PBEsol gives Ir2RhAg (Pmm2) a volume of 14.5 Å³ per atom.
PBEsol gives Nb3Ti (P4/mmm) a volume of 17.1 Å³ per atom.
HSE06 predicts that In4Lu3Sc (I4/mmm) has a volume of 24.5 Å³ per atom.
r²SCAN+D3(BJ)-ATM predicts that CsMgH2F (P4/mmm) has a volume of 14.9 Å³ per atom.
SCAN predicts that LaPRh (P63/mmc) has a volume of 20.5 Å³ per atom.
PBEsol predicts that GaAl3N4 (P-4m2) has a volume of 10.7 Å³ per atom.
BEEF-vdW predicts that CaIn3Zn (I4mm) has a volume of 26.7 Å³ per atom.
r2SCAN gives GaGd3O (Pm-3m) ([001] axis strained uniaxially by -2.4%) (remark: not the ground state) a volume of 21.4 Å³ per atom.
LDA predicts that Cd7MgSSe7 (P3m1) ((0001)-plane biaxial strain: -1.5%) has a volume of 26.2 Å³ per atom.
PET-MAD-S 1.6 (machine-learned potential) predicts that germanous oxide (GeO) (P213) has a volume of 14.3 Å³ per atom.
r2SCAN gives B2BaS6Si (P1) a volume of 19.4 Å³ per atom.
HISS predicts that AuGa2Mg4Pt3 (C2) has a volume of 17.7 Å³ per atom.